Simulation summary

formula, space group, theory, remark, c11 [GPa], c12 [GPa], c13 [GPa], c33 [GPa], c44 [GPa]
tetragonal CuNa2RbS2, I4/mmm, PBEsol+D3(BJ), doubtful: the cell is unstable against strain in DFT, 41.96, 14.60, 26.89, 59.92, -12.19